## Ta3Re2(110) (space group I4/mmm, #139)
DFT (PBEsol) results
workfunction: 4.73 eV

## Ni5Pd7 (space group C2/m), (30-2) surface
DFT (r2SCAN) results
workfunction: 4.77 eV

## Cu4Zn(107) (space group I4/mmm, #139)
r2SCAN+rVV10 results
workfunction: 4.76 eV

## NiCu2Be2 (space group I4/mmm), (001) surface, no spin
DFT (r2SCAN) results
workfunction: 4.86 eV

## FeCo4Al(310) (space group C2/m, #12)
DFT (r2SCAN) results
workfunction: 4.76 eV

## Sc3Cu5 (space group P4/mmm), (110) surface
DFT (r2SCAN) results
workfunction: 3.86 eV

## V3O(210) (space group P42/mnm, #136)
DFT (r2SCAN) results
workfunction: 3.85 eV

## Ba3Ru2O9(110) (space group Cmcm, #63)
DFT (r2SCAN) results
workfunction: 3.98 eV

## Sc5Zr5N4(10-16) (space group P-3m1, #164)
DFT (r2SCAN) results
workfunction: 3.22 eV

## Hf3NiPt2(100) (space group Pnma, #62), no spin
DFT (r2SCAN) results
workfunction: 4.45 eV

## pyrochlore Tl2Ge2O7(211)
DFT (r2SCAN) results
workfunction: 6.46 eV

## TiW2Cd(001) (space group P4/nmm, #129)
DFT (r2SCAN) results
workfunction: 3.79 eV

## Ac2SnO(150) (space group Cmcm, #63)
DFT (r2SCAN) results
workfunction: 2.73 eV

## Ni3IrS8(0001) (space group P-3m1, #164), no spin
DFT (r2SCAN) results
workfunction: 5.98 eV

## HfNi4Zn(100) (space group F-43m, #216), no spin
DFT (r2SCAN) results
workfunction: 4.69 eV

## WMnFeAl(210) (space group F-43m, #216), no spin
DFT (r2SCAN) results
workfunction: 4.28 eV